First-principles data

Formula; Case; Theory; Remark; ΔE of ligand uptake [eV]
α-AlF3(01-12) at its fivefold site; reaction Al* + F* + H2(g) → AlH* + HF(g) at a top Al atom (originally bonded to 5 F), 1.92 nm² cell; r2SCAN+rVV10; "not checked against measurements; a state may be metastable"; 2.39
chlorinated m-HfO2(-111) with 9.2 Cl/nm²; reaction Hf* + Cl* + Hacac(g) → Hf(acac)* + HCl(g) at a top Hf atom (originally bonded to 4 O and 3 Cl), 1.31 nm² cell; HSE06-D3(BJ)//r2SCAN+rVV10; "not checked against measurements; includes the strain of a crowded layer; may include a rearrangement of the surface"; -0.88
bare amorphous Al2O3; reaction Al(acac)* + Hacac(g) → Al(acac)2* + H* (on O) at a top Al atom (originally bonded to 3 O), 1.11 nm² cell; RPBE//r2SCAN+rVV10; "not checked against measurements; a state may be metastable; one patch of a glass that a learned potential made"; -0.36
β-ZrF4(-111); reaction Zr* + F* + SiBr4(g) → ZrBr* + SiFBr3(g) at a top Zr atom (originally bonded to 6 F), 1.80 nm² cell; r2SCAN+rVV10; not checked against measurements; -0.28